Crystal & Space group & System & Theory & Remark & Result & measured \\
\hline
NaCu$_3$O$_2$ & R$\bar{3}$m, rhombohedral & - & PBE+U & - & computed band gap 1.52 eV & - \\
YSc2N3 & C2/m & -0.75% uniaxial strain along [010] & LDA & - & volume 11.9 Å³/atom & - \\
TiO$_2$(B) & - & - & optB88-vdW & - & mean electron mass 1.95 m_e & TiO2 (anatase, I41/amd): electron mass = 1 m_e (single crystal) \\
BaSrHfZrO$_6$ & F$\bar{4}$3m, cubic & - & r²SCAN & - & volume 14.4 Å³/atom & - \\
HfTaSi & Pnma, orthorhombic & - & MACE-MPA-0 (machine-learned potential) & - & energy of formation -0.70 eV/atom & - \\
Cr2FeCoO6 & R3 & - & r²SCAN & - & net moment 1.10 μB/atom & - \\
WPF & P-6m2 & - & PBE+D3(BJ) & - & density 8.783 g/cm³; mean distance to the nearest neighbour 2.411 Å; lattice constant a 2.817 Å; lattice constant c 12.86 Å; mean distance from the F site to its 3 nearest neighbours 2.300 Å & - \\
ordered WS$_{0.25}$Se$_{1.75}$ & P3m1, trigonal & ε$_{biax}$ = +2.4% in the (0001) plane & PBE+D3(BJ) & - & mean electron mass 0.45 m_e & - \\
Ba$_2$TiPbO$_6$ & P4/mmm, tetragonal & - & r²SCAN & - & computed band gap 0.43 eV & - \\
ScAlN2 & P4/mmm & at 3 GPa & PET-OMat-S (machine-learned potential) & - & volume 10.1 Å³/atom & - \\
CrCo$_2$Al & Fm$\bar{3}$m, cubic & - & GGA-PBE & - & net moment 0.75 μB/atom & saturation moment per atom = 0.325 μB (low temperature compared to Tc, SQUID magnetometry) \\
GeBiInSe4 & - & sheet & GGA-PBE & doubtful: the gap is so narrow that the bands may be inverted & hole mass (harmonic mean over directions) 0.600 m_e & - \\
MnCo$_4$Ni$_3$ & P$\bar{4}$m2, tetragonal & - & MEAM (force field) & - & elastic constant C44 94.02 GPa; Poisson's ratio (Hill average) 0.318; longitudinal speed of sound in a polycrystal 5.851 km/s; transverse speed of sound in a polycrystal 3.024 km/s; elastic Debye temperature 451.1 K & - \\
KLiTaNbO6 & R3 & - & HSE06@PBE & - & computed smallest direct gap 4.509 eV & - \\
ordered Ta$_{0.5}$Nb$_{0.5}$P & P$\bar{6}$m2, hexagonal & pressure: 16 GPa & PET-OMAD-S (machine-learned potential) & - & lowest optical phonon at the zone centre (negative if imaginary) 194.6 cm⁻¹ & - \\
Cs$_2$FBr & P4/mmm, tetragonal & - & PET-MAD-S 1.6 (machine-learned potential) & without LO-TO splitting & top optical phonon 119 cm-1 & - \\